DFT results

- trirutile MgBi2O6, biaxial ε∥ = +0.5%, (001) plane: DFT-LDA V/N 12.8 Å^3/atom
- Ga7AlN5As3 in P3m1, biaxial ε∥ = -3%, (0001) plane: GGA-PBEsol V/N 14.3 Å^3/atom
- antiperovskite Sc3AlC in Pm-3m: SCAN+rVV10 V/N 18.2 Å^3/atom
- Ta2TiSi2C5 in P3m1: OFR2 V/N 12.4 Å^3/atom
- LiYSe2 in R3m: PET-OMat-S (machine-learned potential) V/N 24.4 Å^3/atom
- SrZrBi2O8 in C2/m: PBE0+SOC V/N 14.3 Å^3/atom
- LaYO3 in P-3m1: r²SCAN V/N 15.0 Å^3/atom
- Hf2MoPt in Fm-3m: r²SCAN V/N 17.7 Å^3/atom
- PbSi2CGe2 in P3m1, biaxial ε∥ = +3%, (11-20) plane: r2SCAN+rVV10 V/N 21.2 Å^3/atom
- Mo3Ru in Immm: r2SCAN+SOC V/N 15.2 Å^3/atom
- In2Ga3P3Te3 in Pmm2: MS0 V/N 26.8 Å^3/atom
- NbVBr6 in I4/mmm: GGA-PBEsol V/N 32.8 Å^3/atom
- SnCSi6 in Cm: HSE V/N 18.7 Å^3/atom
- Na2Ga2O2SSe in Pm, biaxial ε∥ = -2%, (001) plane: r²SCAN V/N 18.7 Å^3/atom
- WRuAl in P3_112: r2SCAN+D3(BJ)+SOC V/N 14.4 Å^3/atom
- MnFeO3 in R3: r²SCAN V/N 10.0 Å^3/atom
- SnCd2ZnO4 in Imma: GGA-PBEsol V/N 13.2 Å^3/atom
- GeSi2 in Imma, -0.5% [010] uniaxial strain: Tersoff (force field) V/N 20.8 Å^3/atom
- CaCu4P2 in R-3m: MACE-MPA-0 (machine-learned potential) V/N 14.9 Å^3/atom
- BaZrPt in P4/nmm: r²SCAN V/N 28.8 Å^3/atom
- NaAg2AlF6 in Fm-3m: vdW-DF-C09 V/N 12.3 Å^3/atom
- ordered Sr0.5Ca0.5I2 in P2/m, biaxial ε∥ = +1%, (100) plane: r2SCAN+D3(BJ) V/N 43.6 Å^3/atom
- Cl3F in Cmc2_1, at a pressure of 8 GPa: rVV10 V/N 17.6 Å^3/atom
- Ba2IrO4 in I4/mmm, biaxial ε∥ = +0.5%, (110) plane: SG4 V/N 15.1 Å^3/atom
- BSCl in P2_1/m: r2SCAN+D3(BJ) V/N 18.8 Å^3/atom
- RbK2H3 in Immm: GGA-PBEsol V/N 24.4 Å^3/atom
- ScGaAlN3 in P3m1, -1.5% biaxial strain in the (0001) plane: vdW-DF-C09 V/N 9.6 Å^3/atom
- BeS in P4_2/mnm: DFT-LDA V/N 14.4 Å^3/atom
- MnCoRuSn in Pmmm: MACE-MPA-0 (machine-learned potential) V/N 14.5 Å^3/atom
- AuGaTe2 in I-42d: r²SCAN V/N 30.1 Å^3/atom
- RbLi2As in Fm-3m: PET-MAD-S 1.6 (machine-learned potential) V/N 21.8 Å^3/atom
- MgIn2Se2Te2 in P1: PET-OMat-S (machine-learned potential) V/N 33.4 Å^3/atom